hexagonal LuCuSi [No. 186]; r2SCAN meta-GGA; formation energy -0.69 eV/atom
monoclinic CuNiO(PO<sub>4</sub>) [No. 12]; r2SCAN meta-GGA; formation energy -1.56 eV/atom
rhombohedral Cs<sub>3</sub>BiBr<sub>6</sub> [No. 167]; GGA-PBE; formation energy -1.45 eV/atom
MnNi3CuGa [C2]; r2SCAN meta-GGA; formation energy -0.16 eV/atom
HoAu4 [I4/m]; vdW-DF3-opt2; formation energy -0.64 eV/atom
CrVO4-type FePO<sub>4</sub>; HSE06 hybrid DFT; formation energy -2.11 eV/atom [experiment: FePO4 (heterosite, Pnma): formation enthalpy = -299.6 kcal/mol]
Cs2CuBi [Cmcm]; HSEsol; formation energy -0.31 eV/atom
LiAlF4 [C2/c]; HSE06 hybrid DFT; formation energy -3.53 eV/atom
orthorhombic Y<sub>2</sub>Hf<sub>2</sub>O<sub>7</sub> [No. 40]; r2SCAN meta-GGA; formation energy -3.83 eV/atom
monoclinic LiLuBr<sub>2</sub>Cl<sub>2</sub> [No. 13]; r2SCAN+rVV10; formation energy -2.18 eV/atom
BaSn [P212121]; GGA-PBE; formation energy -0.67 eV/atom
trigonal VO(BO<sub>3</sub>) [No. 156]; GGA-PBE; formation energy -2.32 eV/atom
tetragonal CsMnF<sub>4</sub> [No. 127]; GGA-PBE; formation energy -2.65 eV/atom
monoclinic Cu<sub>4</sub>O<sub>5</sub> [No. 12]; r2SCAN meta-GGA; formation energy -0.61 eV/atom
tetragonal NaAgO [No. 139]; r2SCAN meta-GGA; formation energy -0.90 eV/atom
orthorhombic MgPH<sub>2</sub>Br [No. 59]; r2SCAN meta-GGA; formation energy -0.65 eV/atom
tetragonal AlSbO<sub>4</sub> [No. 113]; GGA-PBE; formation energy -2.03 eV/atom
monoclinic Sc<sub>4</sub>NiAs [No. 11]; r2SCAN meta-GGA; formation energy -0.70 eV/atom
rhombohedral CaCu<sub>4</sub>P<sub>2</sub> [No. 166]; r2SCAN+rVV10; formation energy -0.48 eV/atom
Rb2MgCdH6 [Fm-3m]; r2SCAN meta-GGA; formation energy -0.20 eV/atom
monoclinic CoMn<sub>2</sub>HF<sub>5</sub> [No. 10]; r2SCAN+U; formation energy -2.18 eV/atom
K2BaCrCl6 [P-1]; r2SCAN+rVV10; formation energy -2.24 eV/atom
orthorhombic Eu<sub>2</sub>PO<sub>3</sub>N [No. 36]; r2SCAN+rVV10; formation energy -2.56 eV/atom
trigonal VSiF<sub>6</sub> [No. 163]; r2SCAN+U; formation energy -3.29 eV/atom
triclinic NbVBr<sub>2</sub>Cl<sub>2</sub> [No. 2]; r2SCAN+U+rVV10; formation energy -1.21 eV/atom
NpRhIn5 [P4/mmm]; r2SCAN meta-GGA; formation energy -0.47 eV/atom
hexagonal CuAlB<sub>4</sub> [No. 191]; r2SCAN meta-GGA; formation energy 0.09 eV/atom
orthorhombic BaFeO<sub>4</sub> [No. 62]; r2SCANh; formation energy -1.80 eV/atom
trigonal Cs<sub>3</sub>KFeSe<sub>3</sub> [No. 159]; r2SCAN+rVV10; formation energy -1.13 eV/atom
rhombohedral Ca<sub>2</sub>N [No. 166]; GGA-PBE; formation energy -0.75 eV/atom
orthorhombic V<sub>3</sub>Cr<sub>2</sub>C<sub>4</sub> [No. 63]; GGA-PBE; formation energy -0.32 eV/atom
tetragonal RbAuI<sub>3</sub> [No. 139]; r2SCAN+rVV10; formation energy -0.75 eV/atom